Calculated properties

## polar orthorhombic (Pca21) HfO2, (111) film at +3% biaxial strain
r²SCAN+rVV10 results
cell volume normalised by the number of cation sites: 34.27 Å³
mean polar shift of the anions from ideal fluorite positions: 0.248 Å
σ_∥ (mean in-plane stress, tensile positive): 9.5 GPa

## gaseous WOBr2⁺, doublet, cation of: dibromooxotungsten
ωB97X-D3(BJ) results
d(W–O): 1.652 Å
distance between the central W atom and a coordinating Br atom: 2.318 Å
angle subtended at W by two Br atoms: 123 degrees
∠Br–W–O: 112 degrees

## subsurface H_i in Ru(101̄0), areal hydrogen concentration 1.4 nm⁻², lowest-energy configuration with the atom 2.15–4.3 Å below the surface
rev-vdW-DF2 results
height of H relative to the top atomic plane of the clean surface: -3.82 Å
nearest H–Ru separation: 1.92 Å
Bader effective charge of H: -0.17 e

## amorphous form of Ga₂O₃, Ga atom (with a share of the trapped electrons; neighbours O at 1.87, 1.87 and 1.88 Å; nearest metal Ga at 2.36 Å; 4.85 Å from the defect) at an O vacancy holding one H (charge -1; as H on metal; the missing O was bonded to 3 Ga; nearest metals Ga at 1.6 Å, Ga at 1.9 Å, Ga at 2.4 Å, Ga at 3.2 Å and Ga at 3.5 Å)
LAK on r²SCAN geometries results
remark: such values missed their lab check; a learned potential made the glass; metals trap two of the electrons, and in HSE06 such forms are almost never as stable as charge +1
⁷¹Ga NMR quadrupolar coupling parameter C_Q: -27.7 MHz
asymmetry parameter of the nuclear quadrupole interaction: 0.26

## near-interface oxygen vacancy in a-SiO₂/a-InGaZnO₄, 6.4 Å into the amorphous InGaZnO4 from interface 1, total charge +2, reaction: H in the O vacancy + H on a nearby anion → the vacancy + H2
HISS + transition-state theory with a kT/h prefactor results
remark: one path at one site in one model; the reactants have a lower arrangement; not checked against measurements
log10 of the ZPE-corrected forward rate constant in s⁻¹ at 125 °C: 0.5
log10 of the ZPE-corrected forward rate constant in s⁻¹ at 400 °C: 5.8

## gas-phase dissociation AlCl(NEt2) → Al(NEt2) + Cl
PBE0-D3(BJ)//ωB97X-D3(BJ) results
remark: not checked against measurements
energy required to break the bond at T = 0 K: 3.43 eV

## MoP (P6̄m2), Mo vacancy diffusion, diffusion of a constituent element
DFT-r2SCAN results
remark: a structure wasn't relaxed in its final electronic state
ΔV_rel (ground state): -2.9 Å³
relaxation volume at the saddle point: 4.0 Å³

## bare AlN(10-10), band of the antisymmetric C-H stretch of CH3 bonded to Si (the lower in wavenumber of 2 such; 2 modes per cell) at the reacting site after the step SiMe3(NMe2) → SiMe3* + NMe2*, cell covering 0.9 square nanometres
rev-vdW-DF2 results
remark: the product may have lower forms
average length of the bonds undergoing the stretching vibration: 1.102 Å

## thermal ALD of IrAl on Al/Ir-terminated IrAl(110) from Ir(C2H4)2Cp, then Al(CH3)2Cl, then H2, doses: 10 Pa for 2 s then 100 Pa for 10 s then 100 Pa for 10 s, with 5 s purges
a mean-field microkinetic model on r²SCAN+rVV10//rev-vdW-DF2 (worse than guessing on published processes) results
remark: this model missed its lab check; the model has no sink for the precursor's carbon, so any that stays limits growth
lower bound of the atomic layer deposition temperature window, scanned over 50–400 °C: 175 °C

## Cl-terminated Ge(100)-(2×1), one Cl per dimer atom, etch step (*Ge)2GeCl2 → the surface without it + GeCl2(g) (GeCl2 leaving; once the site has reacted with 1 Cl2), simulation cell with a 1.28 nm² cross-section parallel to the surface
HSE06-D3(BJ)//r²SCAN+rVV10 results
remark: r2SCAN+rVV10 missed its lab check on barriers; a lower path may exist; includes the strain of a crowded layer
activation energy: 0.88 eV
activation energy of the reverse reaction, measured from the adsorbed products: 0.16 eV
E_a,overall (largest rise from any state to a later one, incl. desorption): 1.18 eV

## β-N₄Si₃, V_N defect, charge-state-specific ground-state geometry
DD-r²SCAN results
remark: not checked against measurements
lowest principal elastic dipole moment at charge -1 and E_F = E_v (positive sign: defect expands the lattice): -17.9 eV
middle eigenvalue of the elastic dipole tensor, charge state -1, E_F at the valence band maximum (positive for lattice expansion): -7.0 eV
P_max(q = -1, E_F = E_VBM), largest eigenvalue of the elastic dipole tensor (positive = expansion): 12.9 eV

## SrTiO₃ perovskite, stress-free, space group Cc
r²SCAN+rVV10 results
remark: not checked against measurements
shortest pseudocubic lattice constant: 3.894 Å
middle pseudocubic lattice constant: 3.899 Å
longest pseudocubic lattice constant: 3.899 Å
V/Z: 59.20 Å³
max. displacement from ideal site: 0.13 Å

## adsorbed SiHF on Si-terminated NbSi₂(101̄2)
RPBE//rev-vdW-DF2 results
remark: the same calculation in rev-vdW-DF2 missed its lab check; the surface itself rearranges
energy of formation from HF(g), SiH₄(g) and H₂(g): -1.34 eV

## amorphous form of InGaZnO₄, O atom (bonded to 1 In, 1 Ga and 2 Zn; 3.94 Å from the defect) at an O vacancy (charge +2; the missing O was bonded to 1 In and 3 Zn; nearest metals Zn at 2.0 Å, In at 2.2 Å, Zn at 2.4 Å, Zn at 2.7 Å and Zn at 3.3 Å)
LAK on r²SCAN geometries results
remark: such values missed their lab check; a learned potential made the glass; includes a lasting rearrangement of the glass; the sign means little, as η is near 1
¹⁷O C_Q: 2.58 MHz

## reaction Cu(hfac)(vtms)* → Cu(vtms)* + hfac* on Al-terminated θ-CuAl2(001) precovered with 21.9 Cu per nm², 1.83 nm² cell, hfac: hexafluoroacetylacetonate, vtms: vinyltrimethylsilane, SiC5H12
rev-vdW-DF2 results
remark: this method missed its lab check on clean surfaces' barriers; the saddle has no imaginary mode on a rigid slab; the surface itself rearranges; counts from the reactant's rearranged layer; the layer is metastable; it binds differently on the clean surface
transition-state destabilisation relative to the clean surface, both energies referenced to the gas (positive = less stable): 1.21 eV

## bare Mo(110), reaction SiMe(NMe2)3 → C7H20N3Si* + H* (by C-H scission; SiMe(NMe2)3 = tris(dimethylamino)(methyl)silane), 1.12 nm² cell
r²SCAN+rVV10 results
remark: this method missed its lab check on barriers
activation energy from the adsorbed state: 0.42 eV
E_TS relative to the separated reactants: -1.32 eV

## amorphous InGaZnO_x (In/Ga/Zn molar ratio 10/1/1), In atom (bonded to 5 O at 2.08 to 2.20 Å), non-defective cell, melt-quench realization 2
LAK on r²SCAN geometries results
remark: such values missed their lab check, which had only other elements; a learned potential made the glass
¹¹⁵In quadrupole coupling C_Q (eQV_zz/h): 171 MHz

## gaseous Mo(C6H6)(CO)2, name: (benzene)dicarbonylmolybdenum
ωB97M-V//ωB97X-D3(BJ) results
remark: not checked against measurements
vertical ionization energy: 6.92 eV
adiabatic ionisation energy: 6.62 eV
vertical first electron affinity: 0.82 eV
adiabatic electron affinity: 1.04 eV
VDE (anion): 1.27 eV

## bare tungsten(110), reaction HfCp(NMe2)3 → Hf(C5H5)(NMe2)2* + NMe2* (HfCp(NMe2)3 = (cyclopentadienyl)tris(dimethylamido)hafnium) at a full inhibitor layer of 1-hexyne (bound by BuCCH → C6H9* + ½ H2; 5.4 per nm²), supercell area 1.48 nm², p_gas = 10 Pa
transition-state theory on optB88-vdW//r²SCAN+rVV10 results
remark: not checked against measurements; from a constrained structure, not a true saddle; the final products' energy is unknown; with estimated vibrations
log10(net TOF / s⁻¹) at 150 °C, without competing reactions: -115.0
log10(net TOF / s⁻¹) at 250 °C, without competing reactions: -94.3
log10(net TOF / s⁻¹) at 350 °C, without competing reactions: -80.3

## Os₂Al₃ with an amorphous structure, prepared by melt quenching, static atoms
LDA + Kubo-Greenwood on PBEsol geometries results
remark: the same calculation in r2SCAN missed its lab check on glasses; the true value may be far higher, owing to localization; a learned potential made the glass
residual resistivity: 289 μΩ·cm

## the gas-phase reaction GaH3(NH3) → GaH3 + NH3
PBE0-D3(BJ) results
Ga-L bond length in the reactant (L = leaving ligand, bound through N): 2.151 Å
cumulative Wiberg-Mayer bond order of the leaving ligand to the remaining fragment: 0.44
relaxed force constant of the cleaved bond, before cleavage: 84 N/m
net charge on the dissociating ligand in the undissociated reactant from Bader analysis: 0.12 e
unrelaxed electronic dissociation energy: 110 kJ mol⁻¹

## a single P adatom on bare θ-TaN(0001), ending in Ta
RPBE results
remark: not checked against measurements
E_b of the adatom relative to the free atom (negative = bound): -5.621 eV

## clean (111) surface of rhodium, surface Rh atom (bonded to 9 Rh, and to Cl and Si of the adsorbate; 0.1 Å above the adsorbate-free surface's top heavy atom; one of 2 alike) beside reacted Si2Cl6 (split into 2 × Cl2Si (on Rh) and 2 × Cl (on Rh)), θ = 1.01 nm⁻²
RPBE ΔSCF on r²SCAN+rVV10 geometries results
remark: its lab check passed, but had no case like this; other products may be lower
binding energy of the Rh 3d5/2 photoemission line (zero at the Fermi level, calibrated using one measured line): 306.88 eV
Rh 3d5/2 BE shift from the substrate signal: -0.34 eV

## Ag(111) substrate with a pseudomorphic Os coating
RPBE results
remark: the same calculation in r2SCAN+rVV10 missed its lab check on wetting
ΔE per atom for adding monolayer 1 from unstrained bulk metal (< 0 for wetting): 2.52 eV
energy change per atom on transferring metal from its unstrained bulk to monolayer 2: -0.24 eV
energy change per atom on transferring metal from its unstrained bulk to monolayer 3: 0.25 eV
surface energy change Δγ at 1 ML, with the film metal referenced to its bulk: 5.25 J/m^2
−E_ads per atom for the first monolayer, relative to free atoms (positive = bound): 5.08 eV
E_buried − E_overlayer per film atom, for the first monolayer under the top substrate layer: -0.49 eV

## Hf₀.₅Zr₀.₅O₂ in the tetragonal P42/nmc phase, film constrained in plane to the (011) net of the polar phase, biaxially strained by -3%, own lowest-energy orientation, alloy modeled by one Hf₁₆Zr₁₆O₆₄ SQS
DFT-PBEsol results
remark: the same calculation in r2SCAN+rVV10 missed its lab check; the tetragonal cell is distorted, and is tetragonal only on average
mean static relative permittivity at constant strain: 19.5
static ε_zz at fixed strain, z along the film normal and the fourfold axis at about 45° to z: 15.6
lowest principal static dielectric constant at constant strain: 14.5
intermediate principal static dielectric constant (strain-clamped): 20.9
maximum principal value of the clamped static dielectric tensor (constant strain): 23.1

## ligand exchange between [VO₂(OH)₂]⁻ and HF yielding [VO₂F(OH)]⁻ and H₂O in aqueous solution
DLPNO-CCSD(T)/CBS//B3LYP-D4 plus ωB97M-V/SMD solvation with no outer waters results
remark: not checked against measurements, and ωB97M-V/SMD's mean absolute error on binding constants is 8.1 log units; a large T1 diagnostic
log_10 K (25 °C): 7.6

## free pair of neutral cobalt and germanium atoms, zero of energy at infinitely separated atoms, lowest electronic state obtained
scalar-relativistic r²SCAN results
remark: not checked against measurements
interatomic potential at 0.25 Å: 9007.9 eV
interatomic potential at 0.3 Å: 5869.8 eV
interatomic potential at 0.35 Å: 4010.1 eV
interatomic potential at 0.4 Å: 2697.2 eV
interatomic potential at 0.45 Å: 1865.8 eV
interatomic potential at 0.5 Å: 1332.9 eV

## orthorhombic (Pca2_1) Hf₀.₅Zr₀.₅O₂(111) ferroelectric capacitor with Ru(0001) electrodes at zero bias, 6 cation planes thick, ordered alloy, hcp Ru strained to fit the film, abrupt single-domain model, polarization counted from cubic fluorite, with 1 O added for each outermost cation at its top interface, polarized toward the top interface
r²SCAN+rVV10 results
remark: not checked against measurements
out-of-plane electric field in the film (negative when opposite to the polarization): 5.2 MV/cm

## CaBe2Ge2 (P4/nmm), r2SCAN structure
HSE06 + Boltzmann transport with a constant mean free path results
remark: the same calculation in r2SCAN missed its lab check; so anisotropic that a polycrystal's value can lie far from the mean
apparent Hall density at T = 295 K based on the magnitude of the average R_H: 1.24 ×10²² cm⁻³
Hall mobility per nm of mean free path at 295 K: 2.32 cm²/(V s)

## aluminum at a Σ3 (112)[11̄0] symmetrical tilt grain boundary in face-centered cubic iridium, dopant on Ir site, 5.52 dopant atoms/nm²
r²SCAN + Landauer transport results
remark: this method missed its lab check on pure metals' clean boundaries; may not be converged
excess specific resistance relative to the clean boundary: 0.197 fΩ m²
resistance-area product: 0.771 fΩ m²
mean electron reflectance: 60.6 %
ballistic Landauer conductance per unit area: 0.7862 ×10¹⁵ S/m²

## the gas-phase dissociative electron attachment e⁻ + Rh(CO)2 → Rh(CO)⁻ + CO
ωB97M-V//ωB97X-D3(BJ) results
remark: not checked against measurements; unsure, as CCSD(T) disagrees
thermodynamic energy threshold E_thr at 0 K: 0.38 eV

## Si₄O₅N₂/Si(001) interface, Si dangling bond (backed by three Si, a centre of the Pb family) near the interface, 0.9 Å into the Si from interface 1, total charge 0, reaction: Si• + HF → Si-F + H
LC-ωPBE results
remark: one path at one site in one model; a route with other bond changes is lower; the released atom ends up bonded, not free; an end point may not be fully relaxed; more than one step, with one saddle converged; not checked against measurements
apparent activation energy relative to the separated neutral dangling bond and gas-phase HF: 1.85 eV